Calculated properties

Cr₅O₁₂ (space group P622, #177) by r2SCAN+U → net magnetic moment 0.35 μB per atom
Na3BiO3 (space group R-3) by PBE → net magnetic moment 0.00 μB per atom
BaN₄P₂ (space group P6₃22, #182) by PBE → net magnetic moment 0.00 μB per atom
F₆LiSb (space group P3̄1c, #163) by PBE → net magnetic moment 0.00 μB per atom
AlHfNi (space group Pnma, #62) by r2SCAN → net magnetic moment 0.00 μB per atom
AsMn₂NaTe (space group P2/m, #10) by r2SCAN+rVV10 → net magnetic moment 0.00 μB per atom
spinel Fe₂O₄Zn by r2SCAN+U → net magnetic moment 0.00 μB per atom
ThFeSi (space group I41md) by r2SCAN → net magnetic moment 0.00 μB per atom